Computed values

We ran r2SCAN+rVV10 on monoclinic Tl2Cu2Hf3Se8 [C2/m] and found that its valence-band separation E_v1 − E_v2 is 0.16 eV.
We ran r2SCAN+rVV10 on Hg4CdAs2I4 [P21] and found that its valence-band separation E_v1 − E_v2 is 0.00 eV.
We ran r2SCAN+rVV10 on monoclinic RbAuPSe2S [C2/m] and found that its valence-band separation E_v1 − E_v2 is 0.17 eV.
When triclinic C14H13ClN2PdS [P-1] is calculated with r2SCAN+rVV10, the valence-band separation E_v1 − E_v2 is 0.03 eV.
We ran r2SCAN+rVV10 on monoclinic FrAt2 [C2/m] and found that its valence-band separation E_v1 − E_v2 is 0.64 eV.
When tetragonal K2ZnP2O7 [P4_2/mnm] is calculated with r2SCAN meta-GGA, the valence-band separation E_v1 − E_v2 is 0.00 eV.
When monoclinic AgGe2O2(AsO4) [C2/c] is calculated with r2SCAN meta-GGA, the valence-band separation E_v1 − E_v2 is 0.17 eV.
When orthorhombic GaRhS3 [Pnma] is calculated with r2SCAN meta-GGA, the valence-band separation E_v1 − E_v2 is 0.00 eV.